crystal, space group, case, functional, result
orthorhombic Nb3N5, #63, -, "r2SCAN, quasi-harmonic to first order", "αV/3 at 300 K (r2SCAN) 5.3 10⁻⁶/K; linear thermal expansivity α averaged from 300 K to 1000 K using the r2SCAN meta-GGA 6.4 10⁻⁶/K; mode-averaged Grüneisen parameter at 300 K calculated with the r²SCAN functional 1.54; αV BT (300 K, r²SCAN) 3.61 MPa/K"
trigonal AgY2KO4, #164, -, DFT-r2SCAN, separation ΔE between the top valence band and the next lower band at the hole band edge 0.76 eV; minimum VB1–VB2 splitting over states near the VBM 0.58 eV; abs(Ev↑ − Ev↓) 0.00 eV
tetragonal AlVSi10C12, #111, -, DFT-r2SCAN, E_form -0.22 eV atom⁻¹
TiRh3Al2, Immm, (010) surface, "RPA, on RPBE's structures", adsorption energy of CO in the random phase approximation -1.34 eV